wurtzite AlN [P63mc], C on N's site next to O on N's site, charge -1, spin 1/2, about Cs symmetry, nucleus: N with 4 Al at 1.87 to 1.90 Å, 1.9 Å from the atom with the most spin, mean of 2 alike by DD-PBE0 on HSE06 geometries (remark: this charge is never the stable one; the sign means little, as η is near 1) → quadrupole coupling eQVzz/h of ¹⁴N -0.16 MHz